a-InGaZnO$_{4}$ (low density, 5.24 g/cc), O atom (of a hydroxyl; neighbours Ga at 1.93 Å (which has 4 O), In at 2.36 Å (6 O), Zn at 2.44 Å (5 O); H at 0.967 Å; 0.97 Å from the defect) at interstitial H (charge +1; as a hydroxyl; nearest metals Ga at 2.5 Å, Zn at 2.7 Å, In at 2.9 Å, Ga at 3.0 Å and In at 3.0 Å) by r2SCAN with a full core hole (remark: such values missed their lab check; a learned potential made the glass) => change in oxygen K-edge X-ray absorption onset energy from that of the same atom without the defect 1.80 eV, O K-edge XANES centroid shift (same atom, with defect minus without) 0.77 eV
Si(100)-(2×1) with the dangling bond of every dimer atom saturated by one H, C atom (in C5H12CuNO; bonded to 3 H and C) of the adsorbed product of the step Si-H* + Cu(dmap)2 → Si-Cu(dmap)* + Hdmap (dmap = 1-dimethylamino-2-propoxo), at a coverage of 0.85/nm² by r2SCAN ΔSCF on r2SCAN+rVV10 geometries (remark: not checked against measurements; the product may have lower forms) => C 1s chemical shift referenced to the carbon atom bonded to 4 H in the free CH$_{4}$ molecule -1.64 eV, C 1s CLS in the initial-state approximation, relative to C bonded to 4 H in an isolated CH$_{4}$ molecule 0.44 eV, final-state contribution to the C 1s core-level shift relative to C bonded to 4 H in gas-phase CH$_{4}$ -2.08 eV
OH-terminated α-cristobalite SiO$_{2}$(101) bearing 4.9 single Si–OH groups per square nanometer, Te atom (in C5H14OSbSiTe; bonded to Si and Sb) of the adsorbed product of the step O-Sb(OEt)2* + Te(SiMe3)2 → O-Sb(OEt)(Te(SiMe3))* + SiMe3(OEt) (earlier: Sb(OEt)3 binds at O-H and loses OEt as EtOH), at a coverage of 0.61/nm² by PBEsol ΔSCF on r2SCAN+rVV10 geometries (remark: its lab check passed, but had no case like this; its calibration, in a metal, may not carry over; the product may have lower forms; less sure, as electrons probably drifted into a level that the hole pulls down) => Te 3d5/2 core ionization energy (relative to the vacuum level of the surface with no adsorbate, calibrated using one experimental peak) 578.42 eV
Ni$_{3}$Sn$_{4}$ [C2/m, monoclinic], single-crystalline, (010) top surface, in-plane current with I ⟂ [001], specularity parameter p = 0 at all surfaces by r2SCAN + a Boltzmann size-effect model (remark: not checked against measurements; its bulk resistivity comes from a calculation that missed its lab check) => line resistivity at 295 K (5 nm CD, aspect ratio 1) 84.1 micro-ohm cm, line resistivity at 295 K (10 nm CD, aspect ratio 1) 53.4 micro-ohm cm, line resistivity at 295 K (20 nm CD, aspect ratio 1) 37.7 micro-ohm cm
gas-phase abstraction pathway from MoCl$_{5}$ + GeH$_{3}$ to MoCl$_{4}$ + GeH$_{3}$Cl by ωB97M-V//ωB97X-D3(BJ) (remark: this method missed its lab check on transition metals' reaction enthalpies) => ΔH of reaction at 298 K -249.2 kJ mol⁻¹, Gibbs free energy of reaction at 100 °C and 1 bar -248.3 kJ mol⁻¹, Gibbs free energy of reaction at 200 °C and 1 bar -247.6 kJ mol⁻¹, Gibbs free energy of reaction at 300 °C and 1 bar -246.8 kJ mol⁻¹, Gibbs free energy of reaction at 400 °C and 1 bar -245.9 kJ mol⁻¹
gaseous MoO2(SiCl3)I by ωB97X-D3(BJ) (remark: a species has a lower, rearranged form) => net dipole moment 1.90 D
β-Ga2O3 [C2/m], Li on Ga's site next to Zr on Ga's site, in its lowest form at each charge by DD-r2SCAN (remark: the supercell may bias an open shell's anisotropy; not checked against measurements) => lowest principal elastic dipole moment at charge +1 and E$_{F}$ = E$_{v}$ (positive sign: defect expands the lattice) 11.7 eV, elastic dipole tensor, middle principal component, q = +1, E$_{F}$ at VBM, positive if the defect expands the lattice 13.2 eV, P$_{1}$ in the +1 charge state for E$_{F}$ = E$_{v}$ (elastic dipole principal values ordered P$_{1}$ ≥ P$_{2}$ ≥ P$_{3}$, positive for dilatation of the crystal) 14.7 eV
alpha-quartz germanium(IV) oxide [P3$_{1}$21, trigonal], (F$_{O}$–Si$_{Ge}$) defect complex, charge 0, spin 1/2, about C1 symmetry, nucleus: O with 1 Si at 1.62 Å and 1 Ge at 1.75 Å, 3.49 Å from the atom with the most spin by r2SCAN on HSE06 geometries (remark: this charge is never the stable one; in a test radical the isotropic part was over 25% off the all-electron value) => ¹⁷O isotropic hyperfine coupling constant -8.26 MHz, A$_{dip}$(¹⁷O) (A∥ = A$_{iso}$ + 2A_dip) -0.60 MHz
Mo(110) with no preadsorbed species, band of the antisymmetric deformation of CH3 bonded to three Mo (mixed with the umbrella of CH3 bonded to three Mo; the lower in wavenumber of 2 such; one mode per cell) at the reacting site after the step NMe2* → NMe* + CH3* (earlier: NMe2 is adsorbed alone), lateral cell size 1.1 nm² by r2SCAN+rVV10 (remark: not checked against measurements; the product may have lower forms) => I$_{IR}$ per cell (E ⊥ surface) 3.3 km/mol
Al(111) with no preadsorbed species, band of the bend of CH bonded to two C and Ru (mixed with the bend of CH bonded to two C; the 3rd highest in wavenumber of 6 such; 3 modes per cell) at the reacting site after the step RuCp2 → Ru(C5H5)* + C5H5*, lateral cell size 1.1 nm² by r2SCAN+rVV10 (remark: such values missed their lab check in r2SCAN+rVV10; the product may have lower forms) => intensity-weighted band center in the harmonic approximation 1065 cm^-1
zero-bias MIM junction of FE Hf$_{0.5}$Zr$_{0.5}$O$_{2}$(111) (Pca2_1) with Ru(0001) on both sides, 6 cation planes thick, ordered alloy, hcp Ru strained to fit the film, abrupt single-domain model, polarization counted from cubic fluorite, with Sr in place of all the outermost cations and 1 O removed for each outermost cation at its top interface, polarized away from the top interface, polarity named as it started, planes counted from the interface that the polarization points away from by r2SCAN+rVV10 (remark: not checked against measurements; the film didn't stay uniform, so its phase and any polarization are only the starting ones) => out-of-plane polar off-centering of cations relative to anions in cation plane 2 0.22 Å, out-of-plane polar off-centering of cations relative to anions in cation plane 3 0.12 Å, out-of-plane polar off-centering of cations relative to anions in cation plane 4 0.15 Å, out-of-plane polar off-centering of cations relative to anions in cation plane 5 0.14 Å, out-of-plane polar off-centering of cations relative to anions in cation plane 6 0.18 Å
IrCl3 adsorbed on Si-terminated IrSi(011) (axes b < a < c) precovered with 3.8 N(CH3)2 per nm², simulation cell of 1.57 nm² in the surface plane by r2SCAN+rVV10//rev-vdW-DF2 (remark: the same calculation in rev-vdW-DF2 missed its lab check on clean surfaces; the layer rearranges into a higher form than its reference, and a lower one may exist; an adsorbed state may be short-lived; it may split as it lands) => adsorption energy E$_{ads}$ (negative = bound) -4.43 eV
thermally driven ALD of Ir on Ir(100) with iridium 2,4-pentanedionate, Ir(C5H7O2)3, followed by N$_{2}$H$_{4}$, doses: 10 Pa for 2 s then 100 Pa for 10 s, with 5 s purges, acac: acetylacetonate by a mean-field microkinetic model on rev-vdW-DF2 (worse than guessing on published processes) (remark: this model missed its lab check; the model has no sink for the precursor's carbon, so any that stays limits growth; saturation is unsure, as dense layers rebuild the surface; self-limited growth) => net Ir GPC at 400 °C 0.56 atoms/nm²
ordered Hf$_{0.5}$Zr$_{0.5}$O$_{2}$ [Pc, monoclinic], (Ga$_{Hf}$–La$_{Hf}$) defect complex, polar orthorhombic phase, Hf and Zr in alternate (001) planes, charge -1, spin 1/2, about C1 symmetry, nucleus: Zr with 7 O at 2.05 to 2.24 Å, 2.24 Å from the atom with the most spin by DD-PBE0 on HSE06 geometries (remark: this charge is never the stable one; the isotropic part lacks core polarization) => anisotropic component (A∥ − A$_{iso}$)/2 of the ⁹¹Zr hyperfine tensor 0.50 MHz
tetragonal strontium titanium trioxide, Nb$_{Ti}$ center, charge state +1 by DFT (r2SCAN) (remark: such values missed their lab check, which had only other elements) => initial-state Sr 3d core-level binding-energy shift relative to the perfect crystal, averaged over 8 atoms 3.4 Å from the defect center 0.03 eV, initial-state chemical shift of the titanium 2p binding energy for one atom 3.9 Å from the centre of the defect, referenced to the perfect lattice 0.02 eV
MgZn3Se4 [P-43m], Te on Se's site, an ordered alloy by DD-RSH-CAM (remark: a charge may not be stable; a further charge may be stable) => maximum stable charge state, q$_{max}$ 2 e, minimum stable charge state 0.00 e